Computed values

| Compound | Symmetry | Case | Method | Remark | Calculated band gap [eV] | experiment |
|---|---|---|---|---|---|---|
| ScGeTe3 | #162 | on the lattice of ScSiTe3 | DD-r²SCANH | - | 0.90 | - |
| ZnPb3S3Se | R3m | - | DFT-HSE06 | - | 0.61 | - |
| Ti2Na2RbCsO6 | #38 | +3.6% uniaxial strain along [100], other dimensions held | DFT-HSE06 | - | 5.18 | - |
| quartz (silica) | #154 | at 1.5 GPa | DFT-HSE06 | - | 7.85 | SiO2 (quartz, P3121) at ambient pressure: band gap 9.0 eV (approximate) |
| K2MgH3F | Immm | - | BLYP | - | 3.82 | - |
| ZrRb2Cl2Br4 | #12 | +1% uniaxial strain along [010] | TASK | - | 3.93 | - |
| CoSrO6I | #149 | on the lattice of SrRhO6I | DFT-HSE06 | doubtful: two programs disagree under PBEsol | 4.03 | - |
| TiHfSe4 | #10 | -2% biaxial strain in the (100) plane | rVV10 | - | 0.00 | - |
| InSc5N6 | #10 | - | r²SCAN0 | - | 2.53 | - |
| trigonal AgC2N3 | P3121 | +1% uniaxial strain along [1-100] | PBEsol+D3 | - | 3.30 | - |
| AlNi7 | #139 | +1.5% biaxial strain in the (100) plane | BLYP | - | 0.00 | - |
| SiSSe | #12 | -3% biaxial strain in the (001) plane | DD-r²SCANH | - | 4.21 | - |